Computed values

r2SCAN, from the Fermi surface predicts that tetragonal Cu1 Pt2 Ti1 (I4/mmm) has a direction-averaged plasma frequency of 4.84 eV.

r²SCAN predicts that the (110) surface of Ti3ZnO (Pm-3m) has an electron work function of 3.19 eV.

r²SCAN predicts that Sc6Sb5Se (C2/m) has a ΔEf of -1.24 eV/atom.

r²SCAN predicts that the (010) surface of BaHgS2 (Pmc21) has a surface energy γ of 0.48 J/m2.

anisotropic Eliashberg theory in r2SCAN predicts that orthorhombic Al1 N2 Ti4 (Cmcm) has an anisotropic Eliashberg Tc (r2SCAN) of 0.2 K.

Boltzmann equation in r2SCAN gives tetragonal Hg1 Mg14 O16 Zn1 (P4/mmm) an average phonon linewidth-to-frequency ratio at 300 K from the Boltzmann transport equation with r2SCAN of 1.74 %, an average lattice thermal conductivity at 300 K from the Boltzmann transport equation with r2SCAN of 7.49 W/(m·K) and a direction-averaged κL (r2SCAN, 300 K, 20 nm grains) of 3.83 W/(m·K).

r²SCAN gives cubic Be2 Ni1 Rh1 (Fm-3m) a compression modulus of 213 GPa.

phonons at Γ and the response to a field (r2SCAN) gives wurtzite-derived CdGeN2 an εs (AMSET input) of 11.4 and an effective polar phonon energy of 69 meV.